Simulation summary

Formula & Case & Functional & Remark & Energy of the most strongly bound state found (relative to the separated reactants) [eV] & Reaction energy (from the most strongly bound state found to the separated products) [eV] \\
\hline
surface site with coordination number 5 on α-AlF$_{3}$(01-12) & ligand transfer F* + HI → I* + HF, which hands I to a top Al atom (originally bonded to 5 F), 1.92 nm² surface cell & r2SCAN+rVV10 & not checked against measurements & -1.16 & 1.70 \\
(-111) surface of HfF$_{4}$ & ligand transfer F* + SiCl2(CH3)2 → Cl* + SiFCl(CH3)2, which hands Cl to a top Hf atom (originally bonded to 6 F), 1.78 nm² surface cell & rev-vdW-DF2//r2SCAN+rVV10 & not checked against measurements & -0.75 & 0.56 \\
fluorinated α-Al$_{2}$O$_{3}$(0001) with 10.2 F/nm² & ligand transfer F* + B(CH3)3 → CH3* + BF(CH3)2, which hands CH3 to a top Al atom (originally bonded to 2 O and 2 F), 1.37 nm² surface cell & RPBE//r2SCAN+rVV10 & not checked against measurements; the starting site has a lower form & 0.11 & -0.01 \\
a-HfO$_{2}$ with an areal fluorine density of 6.7×10¹⁴ cm⁻² & ligand transfer F* + Sn(acac)2 → acac* + SnF(acac), which hands acac to a top Hf atom (originally bonded to 5 F and 1 O), 1.19 nm² surface cell & ωB97M-V//r2SCAN+rVV10 & not checked against measurements; one patch of a glass that a learned potential made; the surface is metastable, as it has a lower form & -2.70 & 1.99 \\